DFT results

otherwise H-passivated Ge(001)-2×1 surface, reaction SiCl2(g) → SiCl2* (addition to dangling bonds; the Si atom bridges the two sites) at the two atoms of one dimer (bare Ge and bare Ge), in-plane supercell area 2.56 nm² by r²SCAN+rVV10 (remark: one of the step's bonds has already formed) → zero-point energy correction to the adsorption energy before reaction 0.04 eV
a-InGaZnO4 (low density, 5.24 g/cc), Ga atom (bonded to 4 O; 2.77 Å from the defect) at an O vacancy holding one H (charge -1; as H on metal; the missing O was bonded to 2 Ga and 1 Zn; nearest metals Ga at 1.8 Å, Zn at 2.0 Å, Ga at 2.8 Å, Zn at 3.1 Å and Zn at 3.6 Å) by LAK on r²SCAN geometries (remark: such values missed their lab check; a learned potential made the glass; it may ionize in a larger cell; metals trap two of the electrons, and in HSE06 such forms are almost never as stable as charge +1) → ⁷¹Ga NMR quadrupolar coupling parameter C_Q 30.9 MHz
fcc Ir Σ5(210)[001] symmetric tilt grain boundary with substitutional Th, uniaxial tensile strain along the GB normal at 0 K with fixed transverse dimensions, one thorium atom per 0.17 nm² of GB, bicrystal of 30 sites, 3.9 Å wide at its narrowest, 13 Å between GBs by GGA-PBEsol (remark: not checked against measurements; the clean boundary gave way in part first, so it may depend much on the loading steps) → relative change in theoretical tensile strength from the clean GB -29.7 %
α-cristobalite SiO2(101) surface with 4.9 single silanol groups per nm², N atom (in C2H9N2Si; bonded to H, N and Si) of the adsorbed product of the step O-SiMe2(NMe2)* + N2H4 → O-SiMe2(NHNH2)* + HNMe2 (earlier: SiMe2(NMe2)2 binds at O-H and loses NMe2 as HNMe2), surface coverage 0.61 nm⁻² by r²SCAN on r²SCAN+rVV10 geometries (remark: the product may have lower forms) → ground-state q_Bader(N) -1.16 e, final-state partial charge on N from Bader analysis, including the charge of the core hole -1.02 e, ΔN_Bader of the adsorbate (core-hole state minus ground state, overestimates charge transfer) 0.10
Si, silicon–indium defect pair (Si_i–In_Si), spin-1/2 center with charge 0, near-Cs symmetry by PBEsol on HSE06 geometries (remark: probably depends on the cell's size) → total spin population on the In atoms 0.03 electrons, total spin population on the Si atoms 0.97 electrons
As2Se3 (C2/m), nitrogen at an interstitial site (N_i) by r²SCAN+rVV10 (remark: this charge state isn't settled) → N–As nearest-neighbour bond length for charge +3 1.84 angstrom, N–Se nearest-neighbour bond length for charge 0 1.79 angstrom, N–Se nearest-neighbour bond length for charge -1 1.81 angstrom
reaction CH3* → CH2* + H* on Al/Ni-terminated NiAl(110) precovered with 8.5 CH3 per nm², slab cell with a surface area of 0.94 nm² by r²SCAN+rVV10//rev-vdW-DF2 (remark: not checked against measurements; the layer rearranges into a higher form than its reference, and a lower one may exist) → reaction energy at infinite separation of the adsorbed species 0.36 eV
Si(GeH3)Cl2 + Cl⁺ + 2e⁻ channel in the electron ionization of gas-phase Si(GeH3)Cl3 by ωB97M-V//ωB97X-D3(BJ) (remark: not checked against measurements) → thermodynamic energy threshold E_thr at 0 K 17.64 eV